In3AlP4 [R3m] by PBEsol (remark: doubtful) -> static relative permittivity 13.2
D022 niobium trialuminide, +2.25% (001) biaxial strain by MACE-MPA-0 (machine-learned potential) -> cell volume per atom 16.0 Å3/atom
WTiO4 [Cmmm, orthorhombic], +3% (010) biaxial strain by PBEsol -> cell volume per atom 11.2 Å3/atom
B1 silver chloride, +0.8% (111) biaxial strain by PBE+D3(BJ) -> wavenumber of the lowest-lying optical phonon at the Brillouin zone centre (negative if imaginary) 111.9 cm⁻¹
ZrSnS4, 2D sheet, uniaxial strain εyy = +0.75%, y in-plane and ⊥ shortest lattice vector by PET-MAD-S 1.6+D3(BJ) (machine-learned potential) (remark: without LO-TO splitting) -> ω_max(Γ) 353 cm⁻¹
CsCl-type rubidium chloride, under biaxial strain of +3% in the (111) plane, other dimensions fixed by HSE06 -> computed energy band gap 5.82 eV; vs expt.: unstrained RbCl (Fm-3m): band gap 8.3 eV
orthorhombic perovskite strontium hafnate [Pnma, orthorhombic] by MACE-MPA-0+D3(BJ) (machine-learned potential) -> cell volume per atom 13.7 Å3/atom
BaMnOF4 [Fdd2, orthorhombic] by PBE+U -> maximum local spin moment 2.890 μ_B
BaSrZrSnO6 [F-43m], +1.6% biaxial strain in the (001) plane, other dimensions held by mBJ -> computed energy band gap 4.96 eV
PdNi [P-6m2, hexagonal], +1.5% (10-10) biaxial strain by PBEsol -> c-axis lattice parameter 4.237 Å, density ρ 10.56 g/cm3, average nearest-neighbor distance 2.613 Å, shortest Pd–X distance (X in the first shell) 2.613 Å, longest Pd–neighbour distance in the first coordination sphere 2.700 Å, relative change in the (10-10) interplanar spacing -1.535 %
Fe2RhAl [P4/mmm, tetragonal] by PBEsol -> cell volume per atom 12.2 Å3/atom
WTeO6 [P4cc, tetragonal] by r²SCAN -> computed energy band gap 0.97 eV